Li$_3$Ga(BO$_3$)$_2$ (space group P-1, #2); DFT-r2SCAN; mean electron effective mass: 0.64 m_e
paraelectric antimony sulfide iodide; r2SCAN+rVV10; mean electron effective mass: 0.39 m_e
Sr$_4$Si$_2$O$_7$F$_2$ (space group P2$_1$/c, #14); DFT-r2SCAN; mean electron effective mass: 0.52 m_e
C9H12N4O2S (space group C2/m); r2SCAN+rVV10; mean electron effective mass: 4.80 m_e